formula; method; result
Fm-3m KCl(110) on C2/c Nb2O5(100); r²SCAN+rVV10; "work of separation per unit area 0.50 J/m²; shortest film–substrate distance 2.55 Å; interface dipole (ID) -1.59 eV"
2L-AlOCl; r²SCAN+rVV10; "separation energy per unit area 0.231 J/m²; shear stiffness Ks 18.7 GPa/nm; vertical gap between the layers' outermost atomic centres 2.811 Å"